Calculations on AlF6FeRb [Imma] with PBE+U yield a formation energy of -3.33 eV per atom.
With LDA, we obtain for Au2As2SeS [Pc] (remark: doubtful: it includes the strain energy of another functional's geometry) a formation energy of 0.01 eV per atom.
Calculations on CeAu2Sn2 [I4/mmm] with HSE06 (remark: doubtful: it includes the strain energy of another functional's geometry) yield a formation energy of -0.73 eV per atom.
Calculations on Ir2SnU2 [P4/mbm] with PET-OMat-S (machine-learned potential) yield a formation energy of -0.54 eV per atom.